Computed values

Q: What does DFT (r2SCAN) give for Tl2BeSiTe4 [#121]?
A: The high-frequency relative permittivity is 10.97.

Task: estimate the DFT (r2SCAN) result for Tl3AlF6 (thallium hexafluoroaluminate) [#225].
Answer: high-frequency relative permittivity 3.10, lowest zone-centre optical mode frequency -80 cm^-1 and highest phonon frequency at Γ with the non-analytical term correction 625 cm^-1

Task: estimate the DFT (r2SCAN) result for Cs2GeF6 [P-3m1].
Answer: high-frequency relative permittivity 2.18, lowest zone-centre optical mode frequency 56 cm^-1 and highest phonon frequency at Γ with the non-analytical term correction 622 cm^-1

Q: What does DFT (r2SCAN) give for Cs2SnF6 (cesium hexafluorostannate) [#164]?
A: The high-frequency relative permittivity is 2.20, the lowest zone-centre optical mode frequency is 56 cm^-1 and the highest phonon frequency at Γ with the non-analytical term correction is 577 cm^-1.

Task: estimate the DFT (r2SCAN) result for Ba2BiI [#166].
Answer: high-frequency relative permittivity 6.50

Task: estimate the DFT (r2SCAN) result for Cs3GaF6 [#225].
Answer: high-frequency relative permittivity 2.24, lowest zone-centre optical mode frequency -50 cm^-1 and highest phonon frequency at Γ with the non-analytical term correction 537 cm^-1